Simulation summary

crystal & space group & case & method & 1D u_rms(P) at 298 K (r2SCAN) [Å] \\
\hline
Cd11Zn4AlPTe15 & Cm & element: P & r²SCAN, harmonic & 0.120 \\